DFT results

aluminum nitride, silicon–scandium complex (Si(Al)–Sc(Al)), charge +1, atom: Si with 4 N at 1.75 to 1.78 Å, part of the defect by DFT-r2SCAN => ground-state Bader charge of Si 3.02 e
interstitial C close to the interface of a nitrided SiO2 layer on 4H-SiC(11-20), 7.3 Å into the 4H-SiC from interface 2, bonded to 1 C + 2 Si at charge +2, bonded to 1 C + 3 Si at charge -2, Fermi level at the VBM of 4H-SiC, against graphite by DFT-r2SCAN (remark: one site in one model; not checked against measurements) => formation energy, charge state +2 4.69 eV, formation energy, charge state +1 5.24 eV, formation energy, charge state 0 6.37 eV, formation energy, charge state -1 8.65 eV, formation energy, charge state -2 11.10 eV